Computed values

Within r²SCAN, Sm2CuIn3 (space group #156) is found to have a bulk modulus of 67 GPa.
HfZr3CN3 (space group Pm-3m) was studied in r²SCAN, where its bulk modulus equals 261 GPa.
Within r2SCAN+rVV10, Ho2TeSe2 (space group #71) is found to have a bulk modulus of 46 GPa.
Within r2SCAN+rVV10, In5SnSb3Te (space group #20) is found to have a bulk modulus of 43 GPa.
Sr2Pb(AsO4)2 (space group R-3m) was studied in PBEsol, where its bulk modulus equals 90 GPa.
Ca3Ga2P4 (space group #15) was studied in r²SCAN, where its bulk modulus equals 61 GPa.
ScHf6N (space group #15) was studied in r²SCAN, where its bulk modulus equals 118 GPa.
TbFeSi (space group #129) was studied in r²SCAN, where its bulk modulus equals 93 GPa.
Within r²SCAN, Fe4Zn5 (space group #139) is found to have a bulk modulus of 126 GPa.
IrSi (space group P213) was studied in r²SCAN, where its bulk modulus equals 271 GPa.
Within r²SCAN, NaCa3VN4 (space group #2) is found to have a bulk modulus of 86 GPa.
Pb23Sn8NbTe32 (space group #8) was studied in r2SCAN+rVV10, where its bulk modulus equals 39 GPa.
Within r2SCAN+U, Sr11LaFe6Mo6O36 (space group P1) is found to have a bulk modulus of 166 GPa.
Within r²SCAN, Ta2ZnC (space group #194) is found to have a bulk modulus of 197 GPa.
GeAs2Te4 (space group #166) was studied in r²SCAN, where its bulk modulus equals 27 GPa.
Within r²SCAN, ZrRu4Ga3 (space group R-3m) is found to have a bulk modulus of 215 GPa.
CsDyO2 (space group #194) was studied in r²SCAN, where its bulk modulus equals 88 GPa.
Ta5GeB2 (space group I4/mcm) was studied in r²SCAN, where its bulk modulus equals 249 GPa.
Ru7IrO16 (space group #71) was studied in r²SCAN, where its bulk modulus equals 265 GPa.
Bi8HgGe7Se20 (space group #156) was studied in LDA, where its bulk modulus equals 49 GPa.
Within r2SCAN+rVV10, Zr2Cu2Ga3 (space group #63) is found to have a bulk modulus of 134 GPa.
Within r²SCAN, Cu4Te3Se (space group #31) is found to have a bulk modulus of 63 GPa.
Mn2Al5 (space group #194) was studied in r²SCAN, where its bulk modulus equals 103 GPa.
Within r2SCAN+rVV10, Er(OH)Se (space group #11) is found to have a bulk modulus of 75 GPa.